compound; case; functional; remark; harmonic wavenumber [cm-1]; harmonic wavenumber with D in place of H [cm-1]
SiO2(101) (α-cristobalite, 4.9 single silanols/nm²); "band of the O-H stretch of weakly hydrogen-bonded OH bonded to Si (the lower in wavenumber of 2 such; one mode per cell) at the reacting site before the step O-HfI3* + H → O-HfI2* + HI (earlier: HfI4 binds at O-H and loses I as HI), simulation cell of 1.6 nm²"; r2SCAN+rVV10; such values missed their lab check in r2SCAN+rVV10; 3617; 2635